Calculated properties

With r2SCAN, we obtain for ScPd8Ga2 (No. 12) a mean Bader charge (Sc) of 1.67 e, a mean Bader charge (Pd) of -0.38 e and a mean Bader charge (Ga) of 0.68 e.

With r2SCAN, we obtain for La4Fe3In16 (No. 123) a mean Bader charge (La) of 1.28 e, a mean Bader charge (Fe) of -0.07 e and a mean Bader charge (In) of -0.31 e.

Calculations on Ag4Se2S (No. 12) with r2SCAN yield a mean Bader charge (Ag) of 0.36 e, a mean Bader charge (Se) of -0.33 e and a mean Bader charge (S) of -0.77 e.

Calculations on Fe3B (No. 63) with r2SCAN yield a mean Bader charge (Fe) of 0.27 e and a mean Bader charge (B) of -0.81 e.

Calculations on K5WO6 (No. 12) with r2SCAN yield a mean Bader charge (K) of 0.83 e, a mean Bader charge (W) of 3.11 e and a mean Bader charge (O) of -1.21 e.

Calculations on LaMg8Pd4 (I4/mmm) with r2SCAN yield a mean Bader charge (La) of 1.17 e, a mean Bader charge (Mg) of 1.24 e and a mean Bader charge (Pd) of -2.78 e.

Calculations on TiNb2 (No. 139) with r2SCAN yield a mean Bader charge (Ti) of 0.81 e and a mean Bader charge (Nb) of -0.40 e.

Calculations on C11H18O3S2 (No. 4) with r2SCAN+rVV10 yield a mean Bader charge (C) of 0.24 e, a mean Bader charge (H) of 0.04 e, a mean Bader charge (O) of -1.10 e and a mean Bader charge (S) of -0.02 e.

With r2SCAN+rVV10, we obtain for InSn2Br5 (No. 140) a mean Bader charge (In) of 0.77 e, a mean Bader charge (Sn) of 1.18 e and a mean Bader charge (Br) of -0.63 e.

Calculations on C17H13ClN2O (No. 2) with r2SCAN+rVV10 yield a mean Bader charge (C) of 0.07 e, a mean Bader charge (H) of 0.14 e, a mean Bader charge (O) of -0.81 e, a mean Bader charge (N) of -0.99 e and a mean Bader charge (Cl) of -0.26 e.

With r2SCAN, we obtain for ZrTa3B4 (No. 25) a mean Bader charge (Zr) of 1.48 e, a mean Bader charge (Ta) of 1.05 e and a mean Bader charge (B) of -1.16 e.

With r2SCAN, we obtain for Rb3NaZn2H8 (No. 164) a mean Bader charge (Rb) of 0.81 e, a mean Bader charge (Na) of 0.84 e, a mean Bader charge (Zn) of 0.62 e and a mean Bader charge (H) of -0.56 e.

With r2SCAN+rVV10, we obtain for C4H4N2 (No. 14) a mean Bader charge (C) of 0.54 e, a mean Bader charge (H) of 0.10 e and a mean Bader charge (N) of -1.28 e.

Calculations on Mg2Pt2Al (No. 15) with r2SCAN yield a mean Bader charge (Mg) of 1.61 e, a mean Bader charge (Pt) of -2.48 e and a mean Bader charge (Al) of 1.75 e.

With r2SCAN+rVV10, we obtain for C4H12AlN (No. 14) a mean Bader charge (N) of -1.59 e, a mean Bader charge (H) of -0.11 e, a mean Bader charge (Al) of 2.36 e and a mean Bader charge (C) of 0.14 e.

With r2SCAN+U, we obtain for LaFe12O19 (P63/mmc) a mean Bader charge (La) of 2.23 e, a mean Bader charge (Fe) of 1.85 e and a mean Bader charge (O) of -1.29 e.